DFT results

hexagonal Mg1 Se1 Sn1 Te1 (P63mc)
functional: AK13
calculated E_g (direct): 2.201 eV

monoclinic Br1 Pd1 Se1 (C2/m)
functional: DFT-HSE06
calculated E_g (direct): 2.006 eV

tetragonal N5 Sc4 Y1 (I4/m)
functional: DFT-r2SCAN
calculated E_g (direct): 1.023 eV

monoclinic C7H3F2N (P21/m), at 4 GPa
functional: DSH
calculated E_g (direct): 5.682 eV

rhombohedral Cl3 Pb1 Rb1 (R-3c), on the lattice of RbPbBr3
functional: DFT-r2SCAN
calculated E_g (direct): 3.075 eV

trigonal Al1 Ga1 In4 N6 (P3), +4.5% shear strain between [11-20] and [1-100]
functional: PBEsol+D3(BJ)
calculated E_g (direct): 0.389 eV

rhombohedral Ga2 Mg1 O4 (R3m)
functional: DFT-HSE06
calculated E_g (direct): 4.320 eV

C2N2Te3 (Pnma), +1.2% biaxial strain in the (100) plane
functional: HSEsol
calculated E_g (direct): 2.282 eV

trigonal Mg3 Pb3 Se2 Te4 (P3m1), on the lattice of Mg3Cd3Se2Te4
functional: DFT-HSE06
calculated E_g (direct): 1.340 eV

monoclinic O4 Pt1 Si2 (P21/c)
functional: DFT-HSE06
calculated E_g (direct): 2.186 eV

trigonal Ba2 Pb1 Te3 (P-3m1), +1% biaxial strain in the (0001) plane
functional: TPSS
calculated E_g (direct): 1.710 eV

tetragonal C1 O2 (P42/mnm), at 1.5 GPa
functional: PBEsol0
calculated E_g (direct): 9.657 eV